First-principles data

Formula	System	Functional	Remark	Result
a-InGaZnO4 (6.9 OH/nm²)	MoO2Cl2 adsorbed, surface cell area 1.16 nm², p = 10 Pa	transition-state theory on HSE06-D3(BJ)//r2SCAN+rVV10	not checked against measurements; one patch of a glass that a learned potential made; the adsorbed molecule has a nearly broken bond; the slab has a lower form	log10 of the fractional coverage of physisorbed or chemisorbed intact molecules in equilibrium with the gas at 250 °C, not counting reactions 0.0
Si–N bond-breaking reaction of Si(NH2)3-NH2 (a cluster representing silicon nitride) with F⁻ and NH4⁺ in water	3 additional explicit water molecules, 1 M preassociated etchant, associative pathway	ωB97M-V/C-PCM//B3LYP-D4	this method missed its lab check	relative Gibbs energy of the pre-reactive complex (25 °C, separated reactants as zero) 30.6 kJ/mol; ΔG of TS1 for Si-F bond formation at 25 °C with respect to the separate reactants 46.8 kJ/mol; Gibbs free energy at 25 °C of adduct intermediate Int1 referenced to the infinitely separated reactants -4.9 kJ/mol; relative Gibbs energy of the adduct INT2 (25 °C, separated reactants as zero) -4.0 kJ/mol; G_rel(TS2) at 25 °C (Si–N bond rupture, isolated reactants = 0) 10.1 kJ/mol; relative Gibbs energy of the post-reaction complex (25 °C, separated reactants as zero) -48.1 kJ/mol